La4PCl5 (space group C2/m, #12) was studied in r²SCAN+rVV10, where its colour CIELAB (L*) equals 53, its colour CIELAB (a*) equals 17, its colour CIELAB (b*) equals 8 and its colour CIELAB (C*) equals 19. Within r2SCAN meta-GGA, Y3ScIn12 (space group P4/mmm) is found to have a colour CIELAB (L*) of 88, a colour CIELAB (a*) of 0.00, a colour CIELAB (b*) of 4 and a colour CIELAB (C*) of 4. Within r2SCAN meta-GGA, Er3Rh3Ga8 (space group Immm) is found to have a colour CIELAB (L*) of 77, a colour CIELAB (a*) of 2, a colour CIELAB (b*) of 1 and a colour CIELAB (C*) of 2. Within r2SCAN meta-GGA, Ag3SeF2 (space group Immm, #71) is found to have a colour CIELAB (L*) of 61, a colour CIELAB (a*) of 1, a colour CIELAB (b*) of 10 and a colour CIELAB (C*) of 10. Within r2SCAN meta-GGA, HfZrRh (space group P4/mmm, #123) is found to have a colour CIELAB (L*) of 81, a colour CIELAB (a*) of -4, a colour CIELAB (b*) of 5 and a colour CIELAB (C*) of 7. Within r2SCAN meta-GGA, ZrP2 (space group I4/mcm) is found to have a colour CIELAB (L*) of 72, a colour CIELAB (a*) of -1, a colour CIELAB (b*) of -3 and a colour CIELAB (C*) of 4. Mo2Ni6P3 (space group Pmmn, #59) was studied in r2SCAN meta-GGA, where its colour CIELAB (L*) equals 78, its colour CIELAB (a*) equals -1, its colour CIELAB (b*) equals 7 and its colour CIELAB (C*) equals 7. La2Ni4ZnGe3 (space group P-4m2, #115) was studied in r2SCAN meta-GGA, where its colour CIELAB (L*) equals 76, its colour CIELAB (a*) equals 3, its colour CIELAB (b*) equals 8 and its colour CIELAB (C*) equals 9. Within r2SCAN meta-GGA, LaAg2Sn (space group P63/mmc, #194) is found to have a colour CIELAB (L*) of 76, a colour CIELAB (a*) of 0.00, a colour CIELAB (b*) of 0.00 and a colour CIELAB (C*) of 0.00. Within r2SCAN meta-GGA, BaPdCuIn (space group R3m) is found to have a colour CIELAB (L*) of 75, a colour CIELAB (a*) of 0.00, a colour CIELAB (b*) of 4 and a colour CIELAB (C*) of 4. Within r2SCAN meta-GGA, La2Pd4Zn5 (space group Fmmm, #69) is found to have a colour CIELAB (L*) of 77, a colour CIELAB (a*) of 6, a colour CIELAB (b*) of 2 and a colour CIELAB (C*) of 6. SrIr2As2 (space group I4/mmm, #139) was studied in r2SCAN meta-GGA, where its colour CIELAB (L*) equals 69, its colour CIELAB (a*) equals 5, its colour CIELAB (b*) equals 3 and its colour CIELAB (C*) equals 6. CaCuAl3 (space group Pnma, #62) was studied in r2SCAN meta-GGA, where its colour CIELAB (L*) equals 83, its colour CIELAB (a*) equals -1, its colour CIELAB (b*) equals -2 and its colour CIELAB (C*) equals 3. Sc5PtGa4 (space group P4/mmm, #123) was studied in r2SCAN meta-GGA, where its colour CIELAB (L*) equals 80, its colour CIELAB (a*) equals -1, its colour CIELAB (b*) equals 4 and its colour CIELAB (C*) equals 4. YbHfRh2 (space group P4/mmm, #123) was studied in r2SCAN meta-GGA, where its colour CIELAB (L*) equals 74, its colour CIELAB (a*) equals 1, its colour CIELAB (b*) equals 12 and its colour CIELAB (C*) equals 12. HfZr3N (space group Pm-3m, #221) was studied in r2SCAN meta-GGA, where its colour CIELAB (L*) equals 78, its colour CIELAB (a*) equals -1, its colour CIELAB (b*) equals 3 and its colour CIELAB (C*) equals 3.